First-principles data

ordered Hf0.25Ti0.75O2 (Cm) ((100)-plane biaxial strain: +2%, cell clamped out of plane) was studied in PET-OMat-S+D3(BJ) (machine-learned potential), where its energy relative to the unstrained cell equals 12.65 meV/atom and its mean in-plane stress, positive in tension equals 7.705 GPa.
Within MACE-MPA-0 (machine-learned potential), rocksaline WMgN2 (under biaxial strain of +1% in the (0001) plane) is found to have an energy relative to the unstrained cell of 2.574 meV/atom and a mean in-plane stress, positive in tension of 4.042 GPa.
Within DFT-PBEsol, TaP (I41md) (+0.8% uniaxial deformation along [110]) is found to have an energy relative to the unstrained cell of 1.322 meV/atom and a uniaxial stress, positive in tension of 3.413 GPa.
6H-SiC (P63mc) (strained +2.25% in shear between [1-100] and [11-20]) was studied in PET-OMAD-S (machine-learned potential), where its energy relative to the unstrained cell equals 2.867 meV/atom and its shear stress equals 3.955 GPa.
Within PET-OMat-S (machine-learned potential), distorted 1T-NbTe2 ((100)-plane biaxial strain: -1.5%, cell clamped out of plane) is found to have an energy relative to the unstrained cell of 3.592 meV/atom and a mean in-plane stress, positive in tension of -1.499 GPa.
ordered Hf0.75Zr0.25O2 (Amm2) (under biaxial strain of +1% in the (001) plane) was studied in DFT-PBEsol, where its energy relative to the unstrained cell equals 3.979 meV/atom and its mean in-plane stress, positive in tension equals 5.694 GPa.
Within DFT-r2SCAN, CuRhCa3 (P21/m) (under biaxial strain of -0.8% in the (100) plane) is found to have an energy relative to the unstrained cell of 0.808 meV/atom and a mean in-plane stress, positive in tension of -0.579 GPa.
Within GFN1-xTB (tight binding), Bi3SbSeTe5 (R3m) (under biaxial strain of +1% in the (0001) plane) is found to have an energy relative to the unstrained cell of 1.157 meV/atom and a mean in-plane stress, positive in tension of 0.619 GPa.
gray As ((0001)-plane biaxial strain: +2.4%, cell clamped out of plane) was studied in r2SCAN+rVV10, where its energy relative to the unstrained cell equals 13.70 meV/atom and its mean in-plane stress, positive in tension equals 4.082 GPa.
Within DFT-PBEsol, BaSbAs (P21/m) (+1% axial strain along [001] at fixed cross-section) is found to have an energy relative to the unstrained cell of 0.567 meV/atom and a uniaxial stress, positive in tension of 0.617 GPa.
Within MACE-MPA-0 (machine-learned potential), ordered Hg0.375Zn0.625S0.75Se0.25 (P3m1) (under biaxial strain of -1.6% in the (0001) plane) is found to have an energy relative to the unstrained cell of 3.501 meV/atom and a mean in-plane stress, positive in tension of -1.526 GPa.
Within MACE-MPA-0 (machine-learned potential), Ru3Ba2O8 (C2/m) ((001)-plane biaxial strain: -3.6%, cell clamped out of plane) is found to have an energy relative to the unstrained cell of 26.90 meV/atom and a mean in-plane stress, positive in tension of -8.318 GPa.
Within SevenNet-l3i5 (machine-learned potential), NiPd3Fe4 (I4/mmm) ((001)-plane biaxial strain: +1.6%, cell clamped out of plane) is found to have an energy relative to the unstrained cell of 7.347 meV/atom and a mean in-plane stress, positive in tension of 5.429 GPa.
Within MACE-MPA-0 (machine-learned potential), ordered Al2Sn0.5Ge0.5Te (I-4) (+2.4% uniaxial deformation along [110]) is found to have an energy relative to the unstrained cell of 2.796 meV/atom and a uniaxial stress, positive in tension of 1.276 GPa.
Cu2SrO2 (I41/amd) ((110)-plane biaxial strain: +1.5%, cell clamped out of plane) was studied in DFT-r2SCAN, where its energy relative to the unstrained cell equals 4.120 meV/atom and its mean in-plane stress, positive in tension equals 3.191 GPa.
CdCoFe14 (Cmmm) (under biaxial strain of +2.4% in the (001) plane) was studied in DFT-PBEsol (remark: doubtful), where its energy relative to the unstrained cell equals 11.77 meV/atom.
Within rev-vdW-DF2, CI4 (I-42m) (+1.6% axial strain along [110] at fixed cross-section) is found to have an energy relative to the unstrained cell of 0.434 meV/atom and a uniaxial stress, positive in tension of 0.276 GPa.
Within DFT-PBEsol, In4GaSb2As3 (Cm) (+0.5% biaxial strain in the (100) plane) is found to have an energy relative to the unstrained cell of 0.301 meV/atom and a mean in-plane stress, positive in tension of 0.510 GPa.
beta-Ga2Se3 (Cc) (-0.5% uniaxial strain along [010]) was studied in DFT-r2SCAN, where its energy relative to the unstrained cell equals 0.128 meV/atom and its uniaxial stress, positive in tension equals -0.257 GPa.
V2NbTiN4 (P4/mmm) (under biaxial strain of -1% in the (110) plane) was studied in GFN1-xTB (tight binding), where its energy relative to the unstrained cell equals 0.564 meV/atom and its mean in-plane stress, positive in tension equals -2.005 GPa.
Within rev-vdW-DF2, rhombohedral Bi2Se3 (+0.5% uniaxial deformation along [11-20]) is found to have an energy relative to the unstrained cell of 0.126 meV/atom and a uniaxial stress, positive in tension of 0.290 GPa.
Within TPSS, NiAs-type AlAs (+2% uniaxial deformation along [0001]) (remark: doubtful) is found to have an energy relative to the unstrained cell of 2.219 meV/atom.
Within PET-MAD-S 1.6 (machine-learned potential), simple cubic Si (under biaxial strain of +0.75% in the (001) plane) is found to have an energy relative to the unstrained cell of 1.456 meV/atom and a mean in-plane stress, positive in tension of 1.939 GPa.
Within SevenNet-l3i5 (machine-learned potential), Al5RuCuCo2Pt (Cm) (+3% uniaxial deformation along [010]) is found to have an energy relative to the unstrained cell of 5.759 meV/atom and a uniaxial stress, positive in tension of 4.406 GPa.
Al5Cu2 (R-3m) ((0001)-plane biaxial strain: +1.6%, cell clamped out of plane) was studied in SevenNet-l3i5 (machine-learned potential), where its energy relative to the unstrained cell equals 4.930 meV/atom and its mean in-plane stress, positive in tension equals 3.176 GPa.
Within DFT-PBEsol, SrNaSb (P63/mmc) (+1% uniaxial deformation along [1-100]) is found to have an energy relative to the unstrained cell of 0.171 meV/atom and a uniaxial stress, positive in tension of 0.184 GPa.
Cu4Pd8Sc3Y (Immm) (+0.75% uniaxial deformation along [001]) was studied in PET-OMat-S (machine-learned potential), where its energy relative to the unstrained cell equals 0.313 meV/atom and its uniaxial stress, positive in tension equals 0.878 GPa.
Within bond-order (force field), CdZnTe2 (Pna21) (-3.6% uniaxial strain along [001], other dimensions held) is found to have an energy relative to the unstrained cell of 10.84 meV/atom and a uniaxial stress, positive in tension of -3.247 GPa.
In2Ag3Cu3 (R-3m) (under biaxial strain of -1.5% in the (10-10) plane) was studied in PET-OMat-S (machine-learned potential), where its energy relative to the unstrained cell equals 2.557 meV/atom and its mean in-plane stress, positive in tension equals -1.619 GPa.
ordered In2Al0.5Ga2.5As4Bi (C2) (strained +2.25% in shear between [010] and [100]) was studied in DFT-PBEsol, where its energy relative to the unstrained cell equals 1.552 meV/atom and its shear stress equals 0.834 GPa.
Within SevenNet-0 (machine-learned potential), Pd2Zn3 (P-3m1) (+2% biaxial strain in the (0001) plane) is found to have an energy relative to the unstrained cell of 6.375 meV/atom and a mean in-plane stress, positive in tension of 3.079 GPa.
Within PET-OMat-S (machine-learned potential), Ru6CoNi3 (P4mm) (-2.4% biaxial strain in the (001) plane) is found to have an energy relative to the unstrained cell of 16.49 meV/atom and a mean in-plane stress, positive in tension of -9.385 GPa.